cubic RhSbSe (P213) by DFT-PBE → E_form -0.55 eV/atom
cubic CsBa3GeCl3 (Pm-3m) by DFT (r2SCAN) → E_form -1.89 eV/atom
orthorhombic VAl (Cmmm), non-spin-polarized by DFT (r2SCAN) → E_form -0.28 eV/atom
orthorhombic Mg2NiCo2O5 (Immm) by r2SCAN+U → E_form -1.97 eV/atom
cubic VRuBe2 (Fm-3m) by DFT (r2SCAN) → E_form -0.15 eV/atom
Ba4Fe3O9 (Cm) by DFT (r2SCAN) → E_form -2.30 eV/atom
tetragonal Li5Yb2PbBi2 (I4mm) by r2SCAN+rVV10 → E_form -0.68 eV/atom
rhombohedral Ba2LaRuO6 (R-3) by DFT (r2SCAN) → E_form -2.65 eV/atom
orthorhombic SrPbCu2O4 (Imm2) by DFT (r2SCAN) → E_form -1.39 eV/atom
orthorhombic NH4Br3 (Pnma) by r2SCAN+D4 → E_form -0.46 eV/atom
Ca2CoMnO5 (Ima2) by r2SCAN+U → E_form -2.40 eV/atom
(PH4)(PF3)2(PO2F2) (C2) by r2SCAN+rVV10 → E_form -1.85 eV/atom
monoclinic CsAuBr4 (P21/c) by r2SCAN+rVV10 → E_form -0.88 eV/atom
YHfPt2In (P42/mnm) by DFT (r2SCAN) → E_form -1.08 eV/atom
monoclinic KLa2CuS4 (C2/m) by DFT (r2SCAN) → E_form -1.90 eV/atom
LaH(CN2) (Cmcm) by r2SCAN+rVV10 → E_form -0.89 eV/atom